- gas-phase reaction Ni(dmap)2 → Ni(CH3NCH2CH(CH3)O)(dmap) + CH3, dmap: 1-dimethylamino-2-propoxide: ωB97M-V//PBE0-D3(BJ) (remark: not checked against measurements; a ground state's spin is unsure) 298 K enthalpy of reaction 306.7 kJ/mol
- gas-phase reaction CH3C(CH2)NH2 → CH3CCH + NH3: optB88-vdW//PBE0-D3(BJ) (remark: not checked against measurements) 298 K enthalpy of reaction 137.8 kJ/mol
- gas-phase reaction Mo(iPrCp)2H2 + NH3 → Mo(iPrCp)2H(NH2) + H2: ωB97M-V//PBE0-D3(BJ) (remark: not checked against measurements) molar enthalpy of reaction, Δ_rH_m, at 298 K 70.3 kJ/mol, Gibbs free energy of reaction at 298 K and 1 bar 81 kJ/mol, Gibbs free energy of reaction at 500 K and 1 bar 88 kJ/mol, Gibbs free energy of reaction at 700 K and 1 bar 93 kJ/mol
- the gas-phase reaction RhBr3 + H2 → RhHBr2 + HBr: ωB97M-V//PBE0-D3(BJ) (remark: not checked against measurements; a ground state's spin is unsure) molar enthalpy of reaction, Δ_rH_m, at 298 K 5.6 kJ/mol, Gibbs free energy of reaction at 298 K and 1 bar -5 kJ/mol, Gibbs free energy of reaction at 500 K and 1 bar -13 kJ/mol, Gibbs free energy of reaction at 700 K and 1 bar -21 kJ/mol
- gas-phase ligand exchange SiH(N(CH3)2)3 + Al(CH3)3 → Si(CH3)(N(CH3)2)3 + AlH(CH3)2: PBE0-D3(BJ)//ωB97X-D3(BJ) (remark: not checked against measurements) H(products) − H(reactants) at 298 K -1.5 kJ/mol
- gas-phase reaction ZrEt4 + HF → ZrEt3F + C2H6: ωB97M-V//PBE0-D3(BJ) (remark: not checked against measurements) molar enthalpy of reaction, Δ_rH_m, at 298 K -250.5 kJ/mol, Gibbs free energy of reaction at 298 K and 1 bar -248 kJ/mol, Gibbs free energy of reaction at 500 K and 1 bar -249 kJ/mol, Gibbs free energy of reaction at 700 K and 1 bar -249 kJ/mol
- gas-phase reaction B(iPr)3 → BH(iPr)2 + propene: r2SCAN-D4//PBE0-D3(BJ) (remark: not checked against measurements) molar enthalpy of reaction, Δ_rH_m, at 298 K 121.2 kJ/mol
- insertion reaction WBr5 + SiH2 → W(SiH2Br)Br4 in the gas phase: PBE0-D3(BJ)//ωB97X-D3(BJ) (remark: the same calculation in ωB97M-V missed its lab check on transition metals' reaction enthalpies; strong spin-orbit coupling is left out; the bond is only partly broken in the product) H(products) − H(reactants) at 298 K -275.5 kJ/mol
- the gas-phase reaction SbH2Cl → SbH + HCl: PBE0-D3(BJ) (remark: not checked against measurements) molar enthalpy of reaction, Δ_rH_m, at 298 K 148.6 kJ/mol, ΔS of reaction at T = 298 K and p = 1 bar 120 J/(mol K)
- gas-phase reaction CH3NHCH2CH2N(CH3)CH3 → CH3NHCHCH2 + HN(CH3)2: r2SCAN+rVV10//PBE0-D3(BJ) (remark: not checked against measurements) 298 K enthalpy of reaction 44.0 kJ/mol
- the gas-phase silylation ScBr3 + SiH4 → Sc(SiH3)Br2 + HBr: PW6B95-D3(BJ)//ωB97X-D3(BJ) (remark: not checked against measurements) H(products) − H(reactants) at 298 K 221.4 kJ/mol
- gas-phase reaction SnI4 + HF → SnFI3 + HI: ωB97M(2)//PBE0-D3(BJ) (remark: not checked against measurements) molar enthalpy of reaction, Δ_rH_m, at 298 K 55.0 kJ/mol
- silyl-transfer reaction GaF3 + SiH4 → Ga(SiH3)F2 + HF in the gas phase: ωB97M-V//ωB97X-D3(BJ) (remark: not checked against measurements) H(products) − H(reactants) at 298 K 30.2 kJ/mol, Gibbs free energy of the products relative to the reactants at 100 °C and 1 bar 20.3 kJ/mol, Gibbs free energy of the products relative to the reactants at 200 °C and 1 bar 17.8 kJ/mol, Gibbs free energy of the products relative to the reactants at 300 °C and 1 bar 15.1 kJ/mol, Gibbs free energy of the products relative to the reactants at 400 °C and 1 bar 12.4 kJ/mol
- the gas-phase abstraction RhH(CO)4 + OH → Rh(CO)4 + H2O: CCSD(T)//ωB97X-D3(BJ) (remark: the same calculation in ωB97M-V missed its lab check on transition metals' reaction enthalpies) H(products) − H(reactants) at 298 K -201.9 kJ/mol
- gas-phase reaction SnH3(OiPr) → SnH4 + Me2CO: PBE0-D3(BJ) (remark: not checked against measurements) molar enthalpy of reaction, Δ_rH_m, at 298 K 61.5 kJ/mol, ΔS of reaction at T = 298 K and p = 1 bar 145 J/(mol K)
- gas-phase reaction cyclo[CH2CH2CH2CHCH] → cyclo[CH2CH2CHCHCH] + H: ωB97M(2)//PBE0-D3(BJ) (remark: not checked against measurements) 298 K enthalpy of reaction 353.6 kJ/mol
- gas-phase reaction IrI3 → IrI2 + I: PBE0-D3(BJ) (remark: not checked against measurements; a ground state's spin is unsure; spin-orbit coupling is treated only roughly) 298 K enthalpy of reaction 170.3 kJ/mol, molar reaction entropy at 298 K, 1 bar 105 J/(mol K)
- gas-phase reaction SiH3(NEt2) → SiH2 + HNEt2: r2SCAN-D4//PBE0-D3(BJ) (remark: not checked against measurements) molar enthalpy of reaction, Δ_rH_m, at 298 K 282.0 kJ/mol
- gas-phase reaction Al(N(CH3)2)(CH3)2 → Al(CH3)2 + N(CH3)2: RPBE//PBE0-D3(BJ) (remark: not checked against measurements) 298 K enthalpy of reaction 333.8 kJ/mol
- gas-phase ligand-exchange reaction TiF4 + Zn(C2H5)2 → Ti(C2H5)F3 + Zn(C2H5)F: r2SCAN-D4//ωB97X-D3(BJ) (remark: not checked against measurements) H(products) − H(reactants) at 298 K 68.8 kJ/mol
- gas-phase abstraction pathway from MoCl5 + CH3 to MoCl4 + CH3Cl: ωB97M-V//ωB97X-D3(BJ) (remark: this method missed its lab check on transition metals' reaction enthalpies) H(products) − H(reactants) at 298 K -196.1 kJ/mol, Gibbs free energy of the products relative to the reactants at 100 °C and 1 bar -196.8 kJ/mol, Gibbs free energy of the products relative to the reactants at 200 °C and 1 bar -196.2 kJ/mol, Gibbs free energy of the products relative to the reactants at 300 °C and 1 bar -195.2 kJ/mol, Gibbs free energy of the products relative to the reactants at 400 °C and 1 bar -193.9 kJ/mol
- gas-phase reaction tmeda → CH3N(CH3)CH2CH2 + N(CH3)2, tmeda: tetramethylethylenediamine: rev-vdW-DF2//PBE0-D3(BJ) (remark: not checked against measurements) 298 K enthalpy of reaction 313.2 kJ/mol
- gas-phase reaction BH2N(CH3)2 → BH2N(CH2)(CH3) + H: optB88-vdW//PBE0-D3(BJ) (remark: not checked against measurements) 298 K enthalpy of reaction 379.2 kJ/mol
- gas-phase reaction Ta(OtBu)5 → Ta(OH)(OtBu)4 + Me2C=CH2: ωB97M-V//PBE0-D3(BJ) (remark: not checked against measurements) molar enthalpy of reaction, Δ_rH_m, at 298 K 67.0 kJ/mol, Gibbs free energy of reaction at 298 K and 1 bar 6 kJ/mol, Gibbs free energy of reaction at 500 K and 1 bar -37 kJ/mol, Gibbs free energy of reaction at 700 K and 1 bar -80 kJ/mol